Computed values

YInAl2O6 (Cm) by r2SCAN → hole conductivity effective mass (directional harmonic mean) 1.744 mₑ
MoCr3Al2C2 (P3m1) by PBEsol (remark: without LO-TO splitting) → highest Γ-point phonon frequency 697 cm⁻¹
Cs3AuGe4 (Pmmn) by HSE06@PBE → calculated band gap 1.31 eV
In3BN4 (P-6m2) by LAK → density of states within about 0.2 eV of the Fermi energy 0.183 states/eV per atom
W2IrAg (Pmm2), at 4 GPa by BEEF-vdW → mean atomic volume 15.6 A^3/atom
Pb3S2Se (C2/c) by revM06 → calculated min. direct gap 2.080 eV
Co3Ni2Cu (P4mm) by vdW-DF-C09 (remark: doubtful: it includes the strain energy of another functional's geometry) → enthalpy of formation 0.06 eV/atom
RbLiH2Br2Cl2 (C2), C2 order with 22% unlike pairs by r2SCAN → calculated band gap 5.31 eV
Ba3Au4In2 (C2/m), -0.8% uniaxial strain along [010] by r2SCAN → mean atomic volume 29.5 A^3/atom
Ta4TiNbFe2 (P4/mmm) by PBEsol → magnetic moment per atom 0.08 μB per atom
EuSrTi2O6 (I-42m), at 6 GPa by PBEsol+SOC → density of states within about 0.2 eV of the Fermi energy 0.838 states/eV per atom, highest spin magnetic moment among all atomic sites 6.375 Bohr magnetons, maximum on-site orbital magnetic moment (absolute value) 0.558 Bohr magnetons
CrMn2Pt (Fm-3m) by HSE06 → calculated band gap 0.00 eV